Simulation summary

bare Ir(111) surface, band of the bend of IrH bonded to 9 Ir (the lower in wavenumber of 2 such; one mode per cell) at the reacting site before the step Et* + H* → C2H6 (earlier: C2H6 dissociates at a bond to H), 1.0 nm² supercell / r2SCAN+rVV10 (remark: not checked against measurements) / IR intensity per cell with the field normal to the surface: 0.0 km/mol
amorphous Ga₂O₃, O atom (bonded to 3 Ga; 3.84 Å from the defect) at an O vacancy holding one H (charge +1; as H on metal; the missing O was bonded to 3 Ga; nearest metals Ga at 1.7 Å, Ga at 1.9 Å, Ga at 2.3 Å, Ga at 3.0 Å and Ga at 3.7 Å) / r2SCAN (remark: such values missed their lab check; a learned potential made the glass) / oxygen-17 quadrupolar coupling C_Q: 5.66 MHz / EFG asymmetry parameter η: 0.43
CO on the P-dimer-terminated InP(100)-(2×2) surface with one H on each dimer, coverage 0.72 per nm², reacted: its C on 2 P, inserted into a surface bond, and in the surface 1 P-P bond opened / ωB97M-V//r2SCAN+rVV10 (remark: not checked against measurements; other products may be lower) / adsorption energy of the reacted state relative to the gas-phase molecule (negative if exothermic): 0.05 eV
zinc-blende Si₀.₅Ge₀.₅, carbon–hydrogen complex (C_Si–Hᵢ), alloy with ordered site occupancy, spin-only moment 0 μ_B at charge state +1, 1 μ_B at charge state 0 / r2SCAN (remark: the same atoms are lower as another defect; one charge would lose its carrier to a band; such energies were too low in their lab check) / photon energy of vertical emission on electron capture at charge +1, if radiative: 0.74 eV
bond-switching model of amorphous SiO₂ at normal density, reaction Si-O + H2 → Si-H + H-O of one molecule with one Si-O bond, site-averaged over 3 representative bonds / rev-vdW-DF2 on r2SCAN+rVV10 geometries (remark: barely checked against measurements; the glass is a bond-switching model; probably about 0.2 eV too low, to judge by coupled cluster on molecules) / transition state energy ETS (referenced to the free gas and pristine glass): 2.62 eV / ETS − E(lowest state of the molecule beside the bond): 2.61 eV
clean β-Si₃N₄(0001) surface, surface Si atom (bonded to 3 N, and to N of the adsorbate; 0.3 Å below the adsorbate-free surface's top heavy atom; one of 2 alike) beside intact adsorbed SiH(NMe2)3, θ = 0.67 nm⁻² / r2SCAN ΔSCF on r2SCAN+rVV10 geometries (remark: its lab check passed, but had no case like this; the surface is metastable, as it has a lower form; at best metastable, as a reacted form is lower) / Si 2p3/2 core ionization energy (relative to the vacuum level of the surface with no adsorbate, calibrated using one experimental peak): 106.88 eV / ΔEB(Si 2p3/2) relative to the substrate line: 0.07 eV / initial-state contribution to the Si 2p3/2 core-level shift relative to the substrate peak: 0.14 eV / final-state term of ΔEB(Si 2p3/2) relative to the substrate peak: -0.07 eV
thermal-mode ALD Mo on Mo(110) (precursor: Mo(C₆H₆)₂, co-reactant: H₂O), doses: 10 Pa for 2 s then 100 Pa for 10 s, with 5 s purges / a mean-field microkinetic model on RPBE//rev-vdW-DF2 (worse than guessing on published processes) (remark: this model missed its lab check; the model has no sink for the precursor's carbon, so any that stays limits growth; saturation is unsure, as dense layers rebuild the surface; no growth of Mo, with solid Mo2C favoured; that may be false, as this functional puts deposition too far uphill; a gap in growth may be false, as a full layer can jam in the model) / net Mo GPC at 200 °C: 0.00 atoms/nm²
(100) face of β-ZrF₄, reaction Zr* + F* + CH3COOH(g) → Zr(CH3COO)* + HF(g) at a top Zr atom (originally bonded to 6 F), surface unit cell of 1.54 nm² / HSE06-D3(BJ)//r2SCAN+rVV10 (remark: not checked against measurements) / reaction energy of ligand uptake: -0.69 eV